DFT results

| formula | system | theory | remark | log10 of the upper limit to the high-pressure-limit rate constant (s⁻¹) at 200 °C | log10 of the upper limit to the high-pressure-limit rate constant (s⁻¹) at 300 °C | log10 of the upper limit to the high-pressure-limit rate constant (s⁻¹) at 400 °C |
|---|---|---|---|---|---|---|
| gas-phase reaction Zr(CH2Ph)(NMe2)3 → Zr(NMe2)3 + CH2Ph | - | a collision-limit estimate on CCSD(T)//PBE0-D3(BJ) | not checked against measurements | -11.2 | -5.7 | -1.9 |
| the gas-phase reaction NCl3 → NCl2 + Cl | - | a collision-limit estimate on ωB97M-V//PBE0-D3(BJ) | not checked against measurements | 1.0 | 3.8 | 5.8 |
| gas-phase reaction NbF4 → NbF3 + F | - | a collision-limit estimate on PBE0-D3(BJ) | not checked against measurements; a ground state's spin is unsure | -42.5 | -32.1 | -24.8 |
| gas-phase reaction TaCl4(OSiH3) → TaCl3(OSiH3) + Cl | - | a collision-limit estimate on r2SCAN-D4//PBE0-D3(BJ) | not checked against measurements | -25.1 | -17.7 | -12.5 |
| gas-phase reaction BCl2(OiPr) → BCl2 + OiPr | - | a collision-limit estimate on r2SCAN-D4//PBE0-D3(BJ) | not checked against measurements | -39.9 | -29.6 | -22.3 |
| gas-phase reaction BCl2(SMe) → BCl2 + SMe | - | a collision-limit estimate on ωB97M-V//PBE0-D3(BJ) | not checked against measurements | -29.5 | -21.1 | -15.2 |
| gas-phase reaction V(NtBu)(OMe)3 → V(NtBu)(OMe)2 + OMe | - | a collision-limit estimate on ωB97M-V//PBE0-D3(BJ) | not checked against measurements; unsure, as CCSD(T) disagrees | -16.8 | -10.5 | -6.0 |
| the gas-phase reaction InCl2(acac) → InCl(acac) + Cl | acac: acetylacetonato | a collision-limit estimate on ωB97M-V//PBE0-D3(BJ) | not checked against measurements | -25.9 | -18.3 | -13.0 |
| gas-phase reaction AsH2Br → AsH2 + Br | - | a collision-limit estimate on ωB97M(2)//PBE0-D3(BJ) | not checked against measurements | -12.2 | -7.3 | -3.8 |
| gas-phase reaction POCl3 → PCl3 + O | - | a collision-limit estimate on ωB97M-V//PBE0-D3(BJ) | not checked against measurements | -38.0 | -28.3 | -21.5 |
| the gas-phase reaction TeMe(OtBu) → TeMe + OtBu | - | a collision-limit estimate on r2SCAN-D4//PBE0-D3(BJ) | not checked against measurements; spin-orbit coupling is treated only roughly | -3.4 | 0.4 | 3.1 |
| gas-phase reaction SnCl2(thf) → SnCl2 + THF | thf: tetrahydrofuran | a collision-limit estimate on r2SCAN-D4//PBE0-D3(BJ) | not checked against measurements | 9.2 | 10.8 | 11.9 |
| the gas-phase reaction GeMe2F2 → GeMe2F + F | - | a collision-limit estimate on r2SCAN-D4//PBE0-D3(BJ) | not checked against measurements | -43.0 | -32.4 | -25.0 |
| gas-phase reaction BEt3 → BEt2 + Et | - | a collision-limit estimate on r2SCAN-D4//PBE0-D3(BJ) | not checked against measurements | -21.2 | -13.9 | -8.7 |
| gas-phase reaction GeCl3(NHiPr) → GeCl3 + NHiPr | - | a collision-limit estimate on PBE0-D3(BJ) | not checked against measurements | -14.8 | -8.7 | -4.4 |
| gas-phase reaction SnH3(OMe) → SnH2(OMe) + H | - | a collision-limit estimate on CCSD(T)//PBE0-D3(BJ) | not checked against measurements | -17.6 | -11.6 | -7.3 |